DFT results

Task: estimate the r²SCAN result for PrZn11 (space group I41/amd).
Answer: rigidity modulus 58 GPa and modulus of elasticity 145 GPa